First-principles data

formula & symmetry & case & theory & ionisation energy [eV] & expt. \\
\hline
MnNiS$_4$ (manganese nickel sulfide) & C2/m, no. 12 & two-dimensional (2D) nanosheet, 2-layer-thick film & MS-PBEl & 5.73 & - \\
SrCO$_3$ (strontium carbonate) & P2$_1$/m, no. 11 & (0 1 0) facet, d$_{slab}$ = 5.1 Å & DFT-r2SCAN & 6.54 & - \\
CrBO4 & I-4 & (100) surface, 4.6 Å film & WC & 6.48 & - \\
LiSrAs (lithium strontium arsenide) & Pnma, no. 62 & (0 1 0) facet, d$_{slab}$ = 11.2 Å & DFT-HSE06 & 3.29 & - \\
Cs$_2$CuAuBr$_6$ (cesium copper gold bromide) & I4/mmm, no. 139 & (1 0 0) facet, d$_{slab}$ = 15.1 Å & DFT-PBEsol & 5.89 & - \\
ordered CdS$_{0.5}$Te$_{0.5}$ & R3m, no. 160 & (11$\bar{2}$0) facet, d$_{slab}$ = 4.4 Å & DFT-HSE06 & 6.22 & - \\
AlSb (aluminum antimonide) & P4$_2$/mnm, no. 136 & (1 0 1) facet, d$_{slab}$ = 11.3 Å & DFT-r2SCAN & 5.15 & AlSb (F-43m): ionisation energy = 5.2 eV \\
MgO (magnesium oxide) & P6$_3$mc, no. 186 & (10$\bar{1}$0) facet, d$_{slab}$ = 11.3 Å & BEEF-vdW & 5.14 & MgO (Fm-3m): ionisation energy = 9.1 eV (UPS) \\
Ag$_2$HgGeS$_3$Te & Cm, no. 8 & (0 1 0) facet, d$_{slab}$ = 8.0 Å & DFT-PBEsol & 5.80 & - \\
HgZnSSe & P2221 & (110) surface, 4.1 Å film & WC & 5.77 & - \\
YSc$_2$N$_3$ (yttrium scandium nitride) & P4/nmm, no. 129 & (1 0 0) facet, d$_{slab}$ = 4.9 Å & DFT-r2SCAN & 3.11 & - \\
MgHg$_2$Te$_3$ (magnesium mercury telluride) & Imm2, no. 44 & (0 1 0) facet, d$_{slab}$ = 13.8 Å & TASK & 5.56 & - \\
NaMg$_2$AlSe$_4$ (sodium magnesium aluminum selenide) & I$\bar{4}$2m, no. 121 & (1 0 0) facet, d$_{slab}$ = 6.3 Å & DFT-r2SCAN & 5.65 & - \\
HgSe (mercury selenide) & Pmmn, no. 59 & (1 0 0) facet, d$_{slab}$ = 8.7 Å & DFT-HSE06 & 5.96 & HgSe (F-43m): ionisation energy = 5.8 eV (photoelectric threshold) \\
CaTlBr3 & P21/m & sheet, 1 layer & DFT-r2SCAN & 6.73 & - \\
BaAl$_2$Te$_4$ (barium aluminum telluride) & P4/nbm, no. 125 & (1 0 1) facet, d$_{slab}$ = 13.1 Å & WC & 5.13 & - \\